DFT results

Q: What does LDA give for Mg2TaN3 (space group No. 12)?
A: The hole eff. mass (directional harmonic avg.) is 0.501 m₀.

Task: estimate the r2SCAN result for Sr2Mg2ZnAu3Ga4 (space group No. 8).
Answer: density of states N(E) averaged over approximately E_F ± 0.4 eV 0.325 states/eV per atom and enthalpy of mixing ΔH_mix from the P-3m1 end members SrMgZn2Ga2 and SrMgAu2Ga2 0.991 meV atom⁻¹

Task: estimate the HSE06 result for a neutral In-on-Al antisite defect (InAl) in In2GaAlP4 (space group No. 7) (32-atom cell, from the pure elements).
Answer: E_form 0.71 eV

Q: What does r2SCAN give for the (10-10) surface of V2W (space group No. 164) (11.0 Å film)?
A: The workfunction is 3.92 eV.

Q: What does r2SCAN give for a neutral P vacancy (site 1 of 2) in In3Ga3P2Sb4 (space group Cm) (36-atom cell, from the pure elements)?
A: The E_form is 1.69 eV.

Task: estimate the r2SCAN result for Ge substituting for Sn (site 1 of 3) in La2Pd3ZnSn4 (space group C222) (1 in 12).
Answer: density of states N(E) averaged over approximately E_F ± 0.4 eV 0.416 states/eV per atom

Q: What does rVV10 give for a Hf-on-Bi substitution (HfBi) (site 2 of 3) in Bi3SbSe3Te3 (space group No. 8) (1 in 9)?
A: The energy of substitution is -1.44 eV.

Q: What does r2SCAN give for the neutral Ta self-interstitial (Ta_i) in Ta3NbW2C3 (space group No. 156) (36-atom cell, from the pure elements)?
A: The E_form is 9.08 eV.

Q: What does HSE06 give for fergusonite LuNbO4?
A: The calculated band gap E_g is 5.30 eV.

Task: estimate the HSE06 result for the (100) surface of TiV5 (space group No. 65) (6.4 Å film).
Answer: workfunction 5.00 eV

Q: What does r²SCAN+D3(BJ)-ATM give for As substituting for Pd in MoSi2-type Ti2Pd (space group I4/mmm) (1 in 9)?
A: The energy of substitution is -0.47 eV.

Task: estimate the r2SCAN result for a Si-on-Sn substitution (SiSn) (site 1 of 2) in Ni6AuIn3Sn2 (space group No. 25) (1 in 4).
Answer: cell length a 4.255 Å, b-axis length 5.168 Å, c 8.975 Å, mean distance between the dopant and its 6 nearest neighbours 2.464 Å and lattice volume change on a per-atom basis -2.164 %

Task: estimate the PBEsol result for a neutral Ge vacancy in Si4GeSn3 (space group Amm2) (32-atom cell, from the pure elements).
Answer: E_form 1.59 eV

Q: What does DD-PBE0 give for BaTi5O11 (space group No. 14)?
A: The calculated largest gap near E_F is 4.235 eV and the calculated gap between the highest occupied and lowest unoccupied levels is 4.235 eV.

Task: estimate the r²SCAN+SOC result for the neutral N interstitial (N_i) in HfZr5C5 (space group No. 2) (33-atom cell).
Answer: density of states N(E) averaged over approximately E_F ± 0.4 eV 0.233 states/eV per atom

Q: What does BEEF-vdW give for a Ta-on-Ti substitution (TaTi) (site 2 of 2) in Zr2Ti3C5 (space group No. 71) (1 in 15)?
A: The density of states N(E) averaged over approximately E_F ± 0.4 eV is 0.178 states/eV per atom.

Q: What does r2SCAN give for a vanadium-on-Co substitution in beta-CoAl (1 in 16) (remark: doubtful)?
A: The cell length a is 2.847 Å, the mean distance between the dopant and its 8 nearest neighbours is 2.536 Å and the lattice volume change on a per-atom basis is 2.590 %.

Q: What does r2SCAN give for the (100) surface of ZrTiN (space group No. 31) (6.3 Å film)?
A: The workfunction is 3.02 eV.

Task: estimate the HSE06 result for the (100) surface of EuAu2Ge2 (space group No. 139) (8.8 Å film).
Answer: spin polarisation in the vicinity of the Fermi level 0.85 % and highest spin magnetic moment among all atomic sites 6.992 Bohr magnetons

Q: What does PBEsol give for the (001) surface of Pd7ZnSb2As2 (space group No. 139) (14.9 Å film) (remark: doubtful)?
A: The density of states N(E) averaged over approximately E_F ± 0.2 eV is 0.465 states/eV per atom.

Task: estimate the PBEsol result for the (001) surface of Nb6Mo5Cu (space group Immm) (13.5 Å film).
Answer: workfunction 4.81 eV

Task: estimate the HSE06 result for Pb3CdSe3Te (space group No. 160).
Answer: calculated largest gap near E_F 1.043 eV and calculated gap between the highest occupied and lowest unoccupied levels 1.043 eV

Task: estimate the PBEsol result for LuCuSrSe3 (space group Cmcm).
Answer: compression modulus 55 GPa

Q: What does r2SCAN give for AgCd2GaSe4 (space group No. 121)?
A: The cell length a is 6.082 Å and the c is 11.61 Å.

Task: estimate the HSE12s result for Ca5InGa2 (space group No. 140).
Answer: density of states N(E) averaged over approximately E_F ± 0.4 eV 0.573 states/eV per atom

Task: estimate the HSE06 result for the (001) surface of Ag4Cu5 (space group No. 2) (5.8 Å film).
Answer: calculated band gap E_g 0.00 eV

Q: What does r2SCAN give for the (10-10) surface of LiRhSe2 (space group No. 164) (13.0 Å film)?
A: The average nearest-neighbor distance ⟨d_NN⟩ is 2.517 Å, the extent of the slab's atomic coordinates along the surface normal is 11.74 Å and the shortest interatomic distance is 2.390 Å.

Task: estimate the LDA result for Ca6S2OCl6 (space group No. 162) (remark: doubtful: it includes the strain energy of another functional's geometry).
Answer: enthalpy of mixing ΔH_mix from the P-3m1 end members Ca2SCl2 and Ca2OCl2 34.13 meV atom⁻¹

Q: What does HSE06 give for the (010) surface of CuGaSTe (space group No. 9) (4.0 Å film)?
A: The calculated band gap E_g is 2.83 eV.

Q: What does HSEsol give for the (010) surface of K2PbSeTe (space group No. 11) (13.5 Å film)?
A: The calculated minimum direct energy gap is 1.804 eV.

Task: estimate the PBEsol result for GdCuO2 (space group No. 166).
Answer: average volume per atom 15.7 Å3/atom

Q: What does r2SCAN give for the (11-20) surface of Ta4SnC2P (space group No. 187) (4.9 Å film)?
A: The surface energy per unit area is 2.30 J m-2.